First-principles data

Si(100)-(2×1), with one F on each dimer atom, etch step (*Si)2SiF2 → the surface without it + SiF2(g) (SiF2 leaving; once the site has reacted with 1 F2), 1.18 nm² cell
functional: r2SCAN+rVV10
remark: the saddle may be that of another motion
change in zero-point energy from initial state to transition state: -0.10 eV

Cl/α-cristobalite SiO2(101) at a coverage of 4.9 nm⁻², etch step (*O)3SiCl + HF(g) → (*O)3SiF + HCl(g) (HF replacing Cl), 1.63 nm² supercell
functional: r2SCAN+rVV10
zero-point energy term ΔZPE in the reaction barrier from the adsorbed state: -0.06 eV
ZPE correction to the transition-state energy relative to the separated reactants: -0.01 eV
ZPE(adsorbed reactant state) − ZPE(separated reactants): 0.05 eV
zero-point energy correction to the reaction energy from separated reactants to separated products: -0.03 eV

otherwise H-passivated Si(001)-2×1 surface, reaction NH3(g) → NH2* + H* (dissociative adsorption; NH2 goes to the Si atom and H to the Ge atom) at the two atoms of one dimer (bare Si and bare Ge), surface cell area 2.36 nm²
functional: r2SCAN+rVV10
ZPE shift of the forward reaction barrier, from the adsorbed state: -0.21 eV
zero-point energy correction to the transition-state energy relative to the separated reactants: -0.07 eV
change in the pre-reaction adsorption energy on including ZPE: 0.15 eV
ZPE contribution to the overall reaction energy, from the separated reactants to the product: -0.02 eV